{"formula": "AgCuSiTe4Zn", "sg": "I-4", "xc": "HSE06 with spin-orbit coupling", "overall share of the valence edge's spins on one axis in HSE06 [%]": 50, "spin splitting at the conduction edge in HSE06 [meV]": 0.000, "linear coefficient of the conduction edge's spin splitting in HSE06 [eV Å]": 0.03, "share of Rashba's pattern in the conduction edge's spins in HSE06 [%]": 0.00, "valley splitting of the valence edge in HSE06 [meV]": 0.000, "excess of the least direct gap over the band gap with spin-orbit coupling in HSE06 [eV]": 0.00}
{"formula": "AuGaSe2", "sg": "Cc", "xc": "HSE06 with spin-orbit coupling", "overall share of the valence edge's spins on one axis in HSE06 [%]": 65, "valley splitting of the valence edge in HSE06 [meV]": 0.000, "share of Rashba's pattern in the valence edge's spins in HSE06 [%]": 91}